{"formula": "PdKRbBr4", "sg": "Pmmm", "case": "under 6 GPa pressure", "xc": "PBEsol", "remark": "without LO-TO splitting", "highest Γ-point phonon frequency [cm^-1]": 273}
{"formula": "Au4Ag4Se3S", "sg": "Cm", "xc": "r2SCAN", "ΔEf [eV per atom]": -0.1}
{"formula": "BaSnHgO2Cl2", "sg": "Cm", "xc": "PBEsol", "wavenumber of the lowest-lying optical phonon at the Brillouin zone centre (negative if imaginary) [cm^-1]": 55.05, "average high-frequency dielectric constant": 4.622, "polarization-averaged long-wavelength refractive index": 2.150}
{"formula": "SiSn", "sg": "Pmma", "case": "(001) plane strained biaxially by +3.6%", "xc": "vdW-DF-C09", "strain energy [meV/atom]": 17.17, "mean biaxial stress (tension positive) [GPa]": 2.822}
{"formula": "Sn2ZnMgSe3Te", "sg": "Cm", "xc": "r2SCAN", "remark": "doubtful", "average high-frequency dielectric constant": 11.03, "polarization-averaged long-wavelength refractive index": 3.321}
{"formula": "fluorite-type Sn2Pt", "sg": "Fm-3m", "case": "(110) plane strained biaxially by +2.4%", "xc": "HSE06", "wavenumber of the lowest-lying optical phonon at the Brillouin zone centre (negative if imaginary) [cm^-1]": 108.4}
{"formula": "CdZn3MgTe5", "sg": "P1", "xc": "HSE06", "calculated electronic band gap [eV]": 2.4}
{"formula": "Rh5Mo3", "sg": "Amm2", "xc": "rVV10", "cell volume per atom [Å³/atom]": 15}